DFT results

LuFe₂Co (R3̄m) by r²SCAN → formation energy -0.13 eV/atom
Cd₃TeS₂ (Fdd2), fluorine at an interstitial site (Fᵢ) by the study of a defect in DD-RSH-CAM (with r2SCAN+rVV10's lattice and size correction) → defect's donor level by DD-RSH-CAM, below the conduction-band bottom 1.35 eV, defect's acceptor level by DD-RSH-CAM, above the valence-band top 0.74 eV, defect's deepest level by DD-RSH-CAM, from the nearer band edge 0.74 eV
CdAl2Br8 (Pc) by r2SCAN+rVV10 → volume 31.0 Å³/atom
YGaN₂ (Pna2₁) by r2SCAN, for its lowest face → surface energy 1.30 J/m², ionisation energy of the face 3.57 eV
Ge4TeSe3 (Pmn21) by HSE06 → theoretical least direct gap 0.94 eV
Ce3Rh4 (R-3) by r²SCAN → volume 19.7 Å³/atom
ZrIrAl₅ (P4/mmm) by r²SCAN → net magnetic moment 0.00 μB/atom
TaNb₂Te₆ (C2/m) by optB86b-vdW → volume 26.2 Å³/atom